KLiO (space group P4/nmm); hybrid DFT (HSE06); magnetic moment per atom: 0.0 μB per atom
La2TiRuO6 (space group P21/c); DFT (r2SCAN); crystal density: 7.01 g/cc; crystal binding energy relative to isolated atoms: 6.65 eV/atom
Ca6La14BeSn7O42 (space group R3); hybrid DFT (HSE06); magnetic moment per atom: 0.0 μB per atom
GaAlAs2O8 (space group P-1); r2SCAN's harmonic phonons; band gap shift due to zero-point motion in a fixed cell, with phonons from r2SCAN: -566 meV; fixed-cell band-gap renormalisation at 300 K using r2SCAN phonons: -639 meV
Zn3Sn2Ge5P6 (space group I-43m); hybrid DFT (HSE06); calculated direct gap Eg^dir: 1.51 eV
CsNb30C17O6 (space group C2/m); DFT (r2SCAN); crystal density: 7.01 g/cc; crystal binding energy relative to isolated atoms: 7.28 eV/atom; density of states at the Fermi level: 0.296 per eV per atom
Tl2Ru2O7 (space group Fd-3m); DFT (r2SCAN) (remark: the magnetic order is undecided); energy gain of the FM state over the most stable alternative spin configuration: -24 meV per magnetic atom
Mo2PtN (space group P63/mmc), (21-30) surface; DFT (r2SCAN); workfunction: 4.4 eV
BaPdPt2 (space group R-3m); DFT (r2SCAN); calculated band gap Eg: 0.0 eV
AlSi12C12NH (space group P-3m1); r2SCAN+rVV10; decomposition energy (negative if stable): 25 meV atom⁻¹
TiMo2O7F2 (space group C2/c); HSE06+D3; magnetic moment per atom: 0.0 μB per atom
MnIrO4 (space group Cmmm); DFT (r2SCAN); E_form: -1.4 eV/atom
Tm4GaTe3 (space group P2/c); DFT (PBEsol); V/N: 26 Å^3/atom
Li2Sc2ThZr4N8 (space group P-3m1); DFT (r2SCAN); V/N: 12 Å^3/atom
Li4Cd2SnGeO8 (space group Pm); HSEsol; magnetic moment per atom: 0.0 μB per atom
ZrAsP (space group C2/m), (10-1) surface; DFT (r2SCAN); workfunction: 4.7 eV
NaHf4Sn2B6 (space group P-3m1); DFT (r2SCAN); crystal density: 9.58 g/cc; decomposition energy (negative if stable): 41 meV atom⁻¹; crystal binding energy relative to isolated atoms: 6.21 eV/atom; density of states at the Fermi level: 0.13 per eV per atom
thallous dichromate (space group R3m); DFT (r2SCAN); crystal density: 8.30 g/cc; decomposition energy (negative if stable): 143 meV atom⁻¹; crystal binding energy relative to isolated atoms: 4.31 eV/atom; density of states at the Fermi level: 0.26 per eV per atom; vs observed: Tl2Cr2O7 (P-1): density 5.5 g/cm³
ScTaO4 (space group P21/c); DFT (r2SCAN); modulus of rigidity (G): 100 GPa; elastic modulus: 257 GPa
Al2W3N6 (space group P6322); hybrid DFT (HSE06); calculated direct gap Eg^dir: 1.94 eV; calculated SOC-corrected band gap: 1.14 eV
Mg30CdFeO32 (space group P4/mmm); r2SCAN+U; magnetic moment per atom: 0.1 μB per atom
Zn20BeS20 (space group P1); r2SCANh; calculated band gap Eg: 3.0 eV
ZrW3Zn (space group P4/nmm), (001) surface; RPBE; ΔE_H (RPBE): 0.07 eV; ΔE_N (RPBE): -0.57 eV; hydrogen adsorption energy minus nitrogen adsorption energy calculated with the RPBE functional: 0.64 eV
Cd2ZnTeSe2 (space group P3m1); r2SCAN+rVV10; E_form: -0.7 eV/atom